HISS predicts that the (11-20) surface of InMnGaF6 in P312 (5.4 Å film) has an ionization energy of 7.05 eV.
r2SCAN predicts that N on the S site (N_{S}) in hexagonal TiNb3S6 in P6322 (1 of 24 replaced) (remark: doubtful: the run may have ended in a false, metastable or unconverged electronic or spin state) has a substitution energy of 0.54 eV.
r²SCAN+rVV10 predicts that a neutral Ar interstitial in Pb2GeBr6 in P-31m (27-atom cell, from the pure elements) has a formation energy of 0.87 eV.
GW (G0W0 from HSE06) predicts that orthorhombic K2BrClF2 in Fmm2 has a calculated band gap of 6.44 eV.
LDA gives monoclinic Ni7Sn8 in P2/m a density of states within about 0.4 eV of the Fermi level of 0.425 states/eV per atom.
r2SCAN gives the (110) surface of tetragonal LaSc2Ni in P4/mmm (4.6 Å thin film) a density of states within about 0.2 eV of the Fermi level of 1.091 states/eV per atom.
r2SCAN gives the (010) surface of IrSiTe in P21/c (6.3 Å film) a surface energy of 1.36 J/m².
r2SCAN gives the (10-10) surface of hexagonal La3AuAl3Si2 in P-62m (12.5 Å thin film) a work function of 2.40 eV.
r²SCAN+rVV10+SOC predicts that Zr2SSeTe2 in Pm (remark: doubtful: it includes the strain energy of another functional's geometry) has a formation energy of -1.39 eV per atom.
r2SCAN predicts that the neutral Si vacancy (V_{Si}) in orthorhombic LuAlSi in Cmcm (36-atom cell, μi = μi(pure element)) has a formation energy of 1.59 eV.
HISS gives the (110) surface of cubic NaBa2RuO6 in Fm-3m (5.8 Å thin film) a calculated band gap of 1.76 eV.
MS0 predicts that the (010) surface of orthorhombic In2CrTeO8 in Cmmm (3.4 Å thin film) has a largest spin moment on one atom of 1.967 μB.